BiIBrCl (space group #62) was studied in r²SCAN+D3, where its formation energy equals -0.81 eV atom⁻¹.

breyite (CaSiO3) was studied in DFT (r2SCAN), where its formation energy equals -3.26 eV atom⁻¹. In experiments on CaSiO3 (P-1), the formation enthalpy is -378.6 kcal/mol (β (wollastonite), 298 K).

Within a learned potential, quasi-harmonic to first order, on a structure that the potential relaxed and DFT didn't, Zr3Sn (space group Cmcm) is found to have a thermal expansion coefficient along the c axis at room temperature from a machine-learned potential of 7.2 ppm/°C.

MoCoP2 (space group #194) was studied in PBEsol with the coupling to phonons, where its electronic specific heat coefficient γ equals 6.52 mJ/(mol K²).

Cs4(N3)(OCN)3 (space group #6) was studied in r²SCAN+rVV10, where its ρ equals 3.52 g/cm³, its formation energy ΔE_cp relative to the most competing phases equals 36 meV per atom and its cohesive energy equals 4.88 eV atom⁻¹.

Within DFT (r2SCAN), inverse spinel Mg2SnO4 (space group #74) (remark: without LO-TO splitting) is found to have a highest optical phonon frequency at Γ of 656 cm⁻¹.

Within r²SCAN+rVV10, HgTe2O5 (space group #4) is found to have a lowest zone-center optical phonon frequency of 30 cm⁻¹, a frequency of the highest optical mode at the Γ point (LO–TO splitting included) of 785 cm⁻¹ and a lowest principal static relative permittivity of 22.32.

Within DFT (r2SCAN), CaGa2Ge2O8 (space group #2) is found to have a total magnetic moment per atom of 0.00 μB/atom.

BaZr2SbTe5 (space group Imm2) was studied in r²SCAN+rVV10, where its solar-weighted absorptance of a planar surface equals 57 %, its −Re(ε)/Im(ε) at a wavelength of 633 nm equals 0.00 and its reflectivity at 633 nm equals 39 %.

Zr2B2C (space group #194) was studied in DFT (r2SCAN), where its V/N equals 11.4 Å³ per atom.

ScBeB (space group P-6m2) was studied in anisotropic Eliashberg theory in PBEsol, where its T_c obtained by solving the anisotropic Eliashberg equations equals 9.4 K.

LaAuBi2 (space group #129) was studied in r²SCAN+rVV10, where its largest principal plasma frequency equals 4.97 eV and its plasma frequency anisotropy (ω_p,max − ω_p,min) equals 2.28 eV.